Simulation summary

## gaseous NbCl4(NHMe), name: tetrachloro(methylamido)niobium
ωB97X-D3(BJ) results
largest Cl-Nb-N angle: 118 degrees